According to r2SCAN meta-GGA, a (010)-oriented CoCu4Al5 surface (C2/m, #12) (slab thickness = 4.0 Å) has a calculated band gap of 0.00 eV.